Computed values

(0 1 0)-oriented orthorhombic TaNbAsP surface in Imm2, thickness t = 3.4 Å by PET-MAD-S 1.6 (machine-learned potential) → surface energy 1.9 J/m²
trigonal NbMoSe2Te2 in P3m1 by r2SCAN → density of states within about 0.4 eV of the Fermi level 0.426 states/eV per atom